Calculated properties

Task: estimate the r²SCAN result for Ba3Yb2O5Te (P4/mmm).
Answer: shear modulus of elasticity 36 GPa and Young's modulus of elasticity 93 GPa

Task: estimate the r²SCAN result for KTbGeS4 (P2_1).
Answer: shear modulus of elasticity 16 GPa and Young's modulus of elasticity 39 GPa

Q: What does r²SCAN give for MgRu2O6 (P42/mnm)?
A: The V/N is 10.6 Å^3/atom.

Task: estimate the Boltzmann equation in r2SCAN result for La3YSc4O12 (Pm).
Answer: r2SCAN BTE coherent share of κ_lat at 300 K 13.55 %, ratio of maximum to minimum directional lattice thermal conductivity at 300 K from the Boltzmann transport equation with the r2SCAN functional 1.18, lowest principal lattice thermal conductivity at 300 K from the phonon Boltzmann equation with r2SCAN force constants 3.54 W m⁻¹ K⁻¹, r2SCAN BTE mode-averaged phonon linewidth normalized by frequency at 300 K 2.87 % and Tr(κ_L)/3 (r2SCAN, T = 300 K) 3.87 W m⁻¹ K⁻¹